According to DFT-PBEsol, AgCsF2 (R-3m) has a lowest optical phonon at the zone centre (negative if imaginary) of 62.69 cm⁻¹, a mean electronic relative permittivity of 2.318, a long-wavelength refractive index (mean over directions) of 1.523 and a birefringence (extraordinary less ordinary index) of 0.013.
According to PET-MAD-S 1.6 (machine-learned potential), InV2 (I4/mmm) (-1% (001) biaxial strain) has a lowest optical phonon at the zone centre (negative if imaginary) of 173.5 cm⁻¹.
At the SevenNet-0 (machine-learned potential) level, Ga2BeSiN4 (I-42m) shows a lowest optical phonon at the zone centre (negative if imaginary) of 201.0 cm⁻¹.
According to HISS, CsSnH2Br (Cm) has a lowest optical phonon at the zone centre (negative if imaginary) of 35.77 cm⁻¹.
According to DFT-r2SCAN, Zn2Cu4Y (I4/mmm) (+1.5% (001) biaxial strain) has a lowest optical phonon at the zone centre (negative if imaginary) of 96.16 cm⁻¹.
At the DFT-PBEsol level, Hf2MoC3 (P-3m1) shows a lowest optical phonon at the zone centre (negative if imaginary) of 116.9 cm⁻¹.
According to DFT (LDA), Ga2CuAsTe2 (I-4m2) has a lowest optical phonon at the zone centre (negative if imaginary) of 52.49 cm⁻¹.
At the DFT-PBEsol level, GeS2 (Pna21) shows a lowest optical phonon at the zone centre (negative if imaginary) of 62.04 cm⁻¹, a mean electronic relative permittivity of 6.389 and a long-wavelength refractive index (mean over directions) of 2.528. Measurements on GeS2 (amorphous) find a refractive index of 2.2 (at 589 nm).
At the DFT-r2SCAN level, RhNaF6 (R-3) (-0.8% (0001) biaxial strain) shows a lowest optical phonon at the zone centre (negative if imaginary) of -859.2 cm⁻¹.
According to PET-MAD-S 1.6 (machine-learned potential), LuHg2AgSe2S2 (Cm) has a lowest optical phonon at the zone centre (negative if imaginary) of 11.00 cm⁻¹.
According to DFT-PBEsol, Ca4Bi2O (I4/mmm) has a lowest optical phonon at the zone centre (negative if imaginary) of 59.86 cm⁻¹.
According to DFT-PBEsol, AlYSc2N4 (P3m1) has a lowest optical phonon at the zone centre (negative if imaginary) of 133.3 cm⁻¹, a mean electronic relative permittivity of 6.803 and a long-wavelength refractive index (mean over directions) of 2.608.
At the PET-OMat-S (machine-learned potential) level, GaAlSc4N2 (P-6m2) shows a lowest optical phonon at the zone centre (negative if imaginary) of 77.30 cm⁻¹.
At the DFT-PBEsol level, Ti3Zr3Ge2As (P-62m) (+2% biaxial strain parallel to (0001), zero out-of-plane strain) shows a lowest optical phonon at the zone centre (negative if imaginary) of 131.4 cm⁻¹.
At the DFT (LDA) level, 1T-TiS2 (uniaxially strained by +1% along [11-20]) shows a lowest optical phonon at the zone centre (negative if imaginary) of 188.8 cm⁻¹.
At the DFT-r2SCAN level, In2Ga4PAs5 (P3m1) shows a lowest optical phonon at the zone centre (negative if imaginary) of 35.61 cm⁻¹.